Within transition-state theory on ωB97M-V//r²SCAN+rVV10, the reaction O-AlEt2* + O3 → O-AlEt(CH2CH2-OOOH)* (oxidant's insertion; following O-H* + AlEt3 → O-AlEt2* + C2H6; the grafted Al is bonded to one O and one OH of the surface) on OH-terminated α-cristobalite SiO2(101), 4.9 single SiOH/nm² (lateral cell area of 1.63 nm²) (remark: not checked against measurements; a higher saddle may lie on the way; a lower path may exist; a spin crossing wasn't calculated; a structure isn't fully relaxed; an electron probably moves on adsorption; its electronic state is in doubt; one determinant describes ozone poorly; the surface has already gained unpaired spins) is found to have a log10 of the surface reaction rate constant in s⁻¹, starting from the adsorbed state, at 100 °C of -2.1, a log10 of the surface reaction rate constant in s⁻¹, starting from the adsorbed state, at 200 °C of 0.7, a log10 of the surface reaction rate constant in s⁻¹, starting from the adsorbed state, at 300 °C of 2.6 and a log10 of the surface reaction rate constant in s⁻¹, starting from the adsorbed state, at 400 °C of 3.9.

The etch step (*N)2(*NH)SiH + HF(g) + HF(g) → (*N)2SiHF···*NH2 + HF(g) (HF adding across the Si-N back bond (to *NH), with a second HF as the proton's relay) on β-Si3N4(0001) with 6.0 × 10¹⁴ Si-H and 6.0 × 10¹⁴ NH cm⁻² (1.50 nm² slab model) was studied in transition-state theory on RPBE//r²SCAN+rVV10 (remark: r2SCAN+rVV10 missed its lab check on barriers; the products lie above the transition state), where its log10 k (k in s⁻¹, reaction from the adsorbed state, 25 °C) equals -2.3, its log10 k (k in s⁻¹, reaction from the adsorbed state, 250 °C) equals 3.7 and its log10 k (k in s⁻¹, reaction from the adsorbed state, 600 °C) equals 6.9.